Simulation summary

According to harmonic transition-state theory on rev-vdW-DF2, the elementary step cyclo[C(C(CH)(CH3))CHCHC(CH3)CHCH]* -> cyclo[C(C(CH)(CH3))CHCHC(CH2)CHCH]* + H* on the Ru(10-11) surface (remark: this method missed its lab check on barriers) has a log10 of the forward rate constant in s⁻¹ (200 °C) of 12.8, a log10 of the forward rate constant in s⁻¹ (300 °C) of 12.8, a log10 of the forward rate constant in s⁻¹ (400 °C) of 12.8 and a log10 of the backward rate constant in s⁻¹ (300 °C, per site at unit coverages) of 6.8.
According to rev-vdW-DF2, SiBr2 adsorbed on Si-terminated TiSi2(111) (Strukturbericht C54) (remark: this method missed its lab check on binding energies; some starts fell apart, so it may be short-lived) has a harmonic free energy of adsorption at 10 Pa (200 °C) of -0.70 eV, a harmonic free energy of adsorption at 10 Pa (300 °C) of -0.44 eV and a harmonic free energy of adsorption at 10 Pa (400 °C) of -0.18 eV.
According to rev-vdW-DF2, SiH2F2 adsorbed on Si-terminated NbSi2(10-12) (remark: some starts fell apart, so it may be short-lived) has a zero-point energy change on adsorption of -0.02 eV, a net Bader charge on the adsorbate of -0.63 e, a work function change on adsorption (one adsorbate per 1.53 nm²) of 0.23 eV and a highest harmonic wavenumber of the adsorbate of 1478 cm-1.
According to r²SCAN+rVV10, the reaction Li* + F* + Si(CH3)3(OCH3)(g) → Li vacancy + Li(OCH3)(g) + SiF(CH3)3(g) at a top Li atom (originally bonded to 5 F) on LiF surface with (100) orientation (A = 1.18 nm² per surface cell) (remark: this method missed its lab check on which materials etch) has an overall reaction energy per atom removed of 4.36 eV.
According to ωB97M-V//ωB97X-D3(BJ), the gas-phase ion-pair dissociation e⁻ + GeF2Cl → GeF2⁺ + Cl⁻ + e⁻ (remark: not checked against measurements) has a thermochemical threshold energy at 0 K of 9.51 eV.
According to GGA-PBEsol, a 3-atom Au cluster on bare GaAs(110) (lowest form found, unreacted with the surface) (remark: the same calculation in r2SCAN+rVV10 missed its lab check) has a binding energy per atom against isolated adatoms (positive if bound) of 0.61 eV, an energy to detach one atom as an isolated adatom of 0.74 eV, an energy per atom relative to the bulk metal of 0.62 eV and a binding energy per atom against free atoms (positive if bound) of 3.12 eV.
According to ωB97M-V//r²SCAN+rVV10 with a CCSD(T) cluster correction, the reaction Ge2H6(g) + H* → GeH3* + GeH4(g) (exchange with a surface group; the molecule's Ge atom gives one of its own H atoms to the leaving group, and takes the surface's) at a surface Ge atom next to Si on Si(001)-(2×1):H (lateral cell area of 2.36 nm²) (remark: not checked against measurements) has an activation barrier (from the adsorbed state) of 1.83 eV, a transition-state energy (relative to the separated reactants) of 1.34 eV, a reverse barrier (from the adsorbed products) of 1.95 eV and an overall barrier (largest rise from any state to a later one, desorption included) of 1.83 eV.
According to binary-encounter-Bethe (BEB) theory on Hartree-Fock orbitals with an ωB97M-V threshold, gaseous SMe (name: methanethiyl radical) (remark: not checked against measurements) has an electron energy at the peak of the ionization cross section of 66 eV.